Calculated properties

Formula, Case, Method, Remark, Initial-state Zn 1s binding-energy shift (relative to its element's mean in the defect-free film) [eV], Initial-state Zn 1s binding-energy shift (relative to the same atom without the defect) [eV]
amorphous phase of In-Ga-Zn-O with 2:1:2 cation stoichiometry, "Zn atom (bonded to 4 O; to 5 O without the defect; 3.98 Å from the defect) at an O vacancy holding two H (charge 0; as two H on metals; the missing O was bonded to 2 In and 2 Zn; nearest metals In at 2.2 Å, In at 2.2 Å, Zn at 2.6 Å, Zn at 3.1 Å and In at 3.7 Å)", r²SCAN, not checked against measurements; a learned potential made the glass; with the core hole its sign may differ, 0.24, -0.02
InGaZnO₄ quenched into the amorphous state at 3 K ps⁻¹, "Zn atom (bonded to 4 O; 3.66 Å from the defect) at an O vacancy holding one H (charge +1; as H on metal; the missing O was bonded to 1 Ga and 3 Zn; nearest metals Ga at 1.8 Å, Zn at 1.9 Å, Zn at 2.9 Å, Zn at 3.1 Å and Ga at 3.3 Å)", r²SCAN, "not checked against measurements; a learned potential made the glass; includes a lasting rearrangement of the glass; without the cell's charged background, about 0.2 eV higher per unit of positive charge; with the core hole its sign may differ", -0.25, -0.01
amorphous phase of In-Ga-Zn-O with 1:1:2 cation stoichiometry, "Zn atom (bonded to 4 O; 3.02 Å from the defect) at an O vacancy (charge 0; the missing O was bonded to 2 In and 2 Zn; nearest metals Zn at 1.7 Å, In at 2.2 Å, In at 2.6 Å, Zn at 3.0 Å and Ga at 3.1 Å)", r²SCAN, not checked against measurements; a learned potential made the glass; with the core hole its sign may differ, 0.21, 0.02
amorphous phase of In-Ga-Zn-O with 4:2:3 cation stoichiometry, "Zn atom (bonded to 4 O; 3.27 Å from the defect) at interstitial H (charge -1; as H on metal; nearest metals Zn at 1.8 Å, In at 1.9 Å, Zn at 3.0 Å, Zn at 3.1 Å and In at 3.2 Å)", r²SCAN, "not checked against measurements; a learned potential made the glass; usually not the lowest form at this charge; without the cell's charged background, about 0.2 eV higher per unit of positive charge; with the core hole its sign may differ", -0.25, -0.07